Simulation summary

With TASK, we obtain for Ra3SrS4 (space group Cmmm, No. 65) (remark: doubtful) a hole mass (harmonic mean over directions) of 0.791 m_e.
With vdW-DF, we obtain for MnGaGe (space group P4/nmm, No. 129) a volume of 16.7 Å³/atom.